Calculations on brookite TiO2 (Pbca) (+5.4% shear strain between [010] and [001]) with WC yield a calculated energy gap of 2.36 eV. In experiments on unstrained TiO2 (brookite, Pbca), the band gap is 3.26 eV.
With DFT-PBEsol, we obtain for MnP-type PdSi (at 1.5 GPa) a calculated energy gap of 0.00 eV. When PdSi (B31, Pnma) at ambient pressure is measured, the band gap is 0 eV (a metal, no gap).